DFT results

When Cl on Si's site in diamond cubic Si (Fd-3m) (charge +2, spin 1/2, about C2v symmetry, nucleus: Si with 3 Si at 2.33 to 2.35 Å and 1 Cl at 2.47 Å, 4.42 Å from the atom with the most spin, mean of 2 alike) is calculated with PBEsol on HSE06 geometries (remark: another electronic state than HSE06's; the isotropic part lacks core polarization), the isotropic ²⁹Si hyperfine coupling a is -10.8 MHz and the axial ²⁹Si hyperfine coupling b (A∥ = a + 2b) is -4.45 MHz.